Computed values

MS2 gives Fe6Al3InSi6 (space group P1) (remark: doubtful: it includes the strain energy of another functional's geometry) a ΔH_mix relative to Fe3Al2Si3 (P-1) and Fe3In2Si3 (P-1) of -6.172 meV/atom.